WCoNi2 (I4/mmm), (100) surface, 7.0 Å film / HSE03 (remark: doubtful: the cells may be in different spin or electronic states, so their differences needn't come from the stated change) / density of electronic states g(E) within roughly 0.2 eV on either side of the Fermi level: 0.562 states/eV per atom
MgGa6Al (P4/mmm) / HSE / density of electronic states g(E) within roughly 0.4 eV on either side of the Fermi level: 0.338 states/eV per atom